First-principles data

wurtzite GaN with Sr on 4.17% of the cation sites and Hf on 4.17% of the cation sites, stress-free, one quasi-random Ga44Sr2Hf2N48 cell, uniform polarization reversal through the layered hexagonal structure by HSE06 on r2SCAN+rVV10 geometries → theoretical electronic band gap (at the transition state) 2.5 eV